Calculated properties

With MACE-MPA-0 (machine-learned potential), we obtain for ScLuAl2O6 (P-3m1) a Hill-averaged shear modulus GH of 97.75 GPa, a Young's modulus (Voigt–Reuss–Hill average) of 249.0 GPa, a single-crystal elastic constant C11 of 289.7 GPa, a single-crystal elastic constant C12 of 128.8 GPa, a single-crystal elastic constant C13 of 136.0 GPa and a single-crystal elastic constant C33 of 268.1 GPa.